Crystal, System, Theory, Remark, ¹¹⁵In Fermi contact hyperfine coupling [MHz], Principal value of A(¹¹⁵In) with the smallest magnitude [MHz], ¹¹⁵In hyperfine coupling tensor principal component (intermediate in magnitude) [MHz], Largest-magnitude eigenvalue of the In-115 hyperfine matrix [MHz]
"In-Ga-Zn oxide (amorphous, 2:1:1 metal atomic ratio)", "In atom (neighbours O at 2.04, 2.10, 2.13, 2.16 and 2.23 Å; nearest metal In at 3.04 Å; 4.28 Å from the defect) at an O vacancy (charge +1; the missing O was bonded to 2 In, 1 Ga and 1 Zn; nearest metals Ga at 2.2 Å, Zn at 2.2 Å, In at 2.4 Å, In at 2.7 Å and In at 3.2 Å)", HSE06 on r²SCAN geometries, not checked against measurements; a learned potential made the glass; this method's Ga and In couplings were 30 to 70% too small in two measured radicals; the isotropic part lacks core polarization; this form is never the stable one in HSE06, 44.6, 43.7, 43.8, 46.1
low-density a-InGaZnO4 (ρ = 5.24 g/cm³), "In atom (neighbours O at 2.02, 2.09, 2.12, 2.19 and 2.21 Å; nearest metal In at 3.17 Å; 4.44 Å from the defect) at an O vacancy holding one H (charge 0; as H on metal; the missing O was bonded to 1 In and 2 Zn; nearest metals Zn at 1.6 Å, Zn at 2.0 Å, In at 2.1 Å, Zn at 3.8 Å and In at 4.0 Å)", LAK on r²SCAN geometries, not checked against measurements; a learned potential made the glass; it may ionize in a larger cell; the isotropic part lacks core polarization; this form is never the stable one in HSE06, 109, 107, 108, 110
amorphous In-Ga-O with In:Ga = 1:2, "In atom (neighbours O at 2.06, 2.13, 2.17, 2.22 and 2.24 Å; H at 2.27 Å; nearest metal Ga at 3.18 Å; 2.27 Å from the defect) at an O vacancy holding one H (charge 0; as H on metal; the missing O was bonded to 3 Ga; nearest metals Ga at 1.6 Å, Ga at 1.9 Å, Ga at 2.3 Å, In at 3.3 Å and In at 3.7 Å)", LAK on r²SCAN geometries, not checked against measurements; a learned potential made the glass; it may ionize in a larger cell; the isotropic part lacks core polarization; this form is never the stable one in HSE06, 167, 156, 157, 188
"In-Ga-Zn oxide (amorphous, 10:1:1 metal atomic ratio)", "In atom (neighbours O at 2.03, 2.07, 2.10 and 2.15 Å; nearest metal In at 3.21 Å; 2.39 Å from the defect) at an O vacancy holding one H (charge 0; as H on metal; the missing O was bonded to 2 In and 1 Ga; nearest metals In at 2.1 Å, Ga at 2.2 Å, In at 2.4 Å, Zn at 3.8 Å and In at 3.9 Å)", LAK on r²SCAN geometries, not checked against measurements; a learned potential made the glass; it may ionize in a larger cell; the isotropic part lacks core polarization; this form is never the stable one in HSE06, 145, 127, 130, 178
"In-Ga-Zn oxide (amorphous, 4:2:3 metal atomic ratio)", "In atom (neighbours O at 2.00, 2.11, 2.23 and 2.38 Å; H at 2.08 Å; nearest metal Zn at 2.88 Å; 2.03 Å from the defect) at an O vacancy holding one H (charge 0; as H on metal; the missing O was bonded to 3 In; nearest metals In at 2.0 Å, In at 2.0 Å, In at 2.3 Å, Zn at 2.8 Å and Zn at 3.0 Å)", DFT-r2SCAN, not checked against measurements; a learned potential made the glass; it may ionize in a larger cell; this method's Ga and In couplings were 30 to 70% too small in two measured radicals; the isotropic part lacks core polarization; this form is never the stable one in HSE06, 302, 263, 274, 370